Simulation summary

1. W2N3, C substituting for N (3-fold site) in a sheet, 1 in 21: DFT-HSE06 (remark: doubtful: the cell isn't fully relaxed) workfunction 7.36 eV
2. Ba$_{6}$NO$_{3}$F$_{2}$ (C2/m), (010) slab, 11.7-Å-thick slab: DFT-r2SCAN workfunction 2.39 eV
3. Ir$_{5}$Rh$_{4}$ (Immm), (001) slab, 17.1-Å-thick slab: rev-vdW-DF2 workfunction 5.74 eV
4. SrCa2Ir (Cmcm), (001) surface, 13.8 Å film: DFT-HSE06 workfunction 2.76 eV
5. Ba2In3Bi2 (C2/m), (100) surface, 17.3 Å film: DFT-HSE06 workfunction 3.46 eV
6. VMo$_{3}$ (Fm$\bar{3}$m), (110) slab, 4.4-Å-thick slab: DFT-PBEsol workfunction 4.59 eV
7. BaPtNiAl$_{5}$ (Imm2), (010) slab, 14.4-Å-thick slab: DFT-HSE06 workfunction 3.37 eV
8. Pt$_{7}$Pd$_{2}$ (P$\bar{3}$1m), (0001) slab, 6.8-Å-thick slab: r2SCAN+rVV10 workfunction 5.92 eV